| crystal | symmetry | method | remark | conduction-band effective mass [m_e] |
|---|---|---|---|---|
| C2H8ClNOPb | P-1 | LDA | - | 2.63 |
| ordered SrSe0.4S0.4Te0.2 | Immm, No. 71 | LDA | doubtful | 0.40 |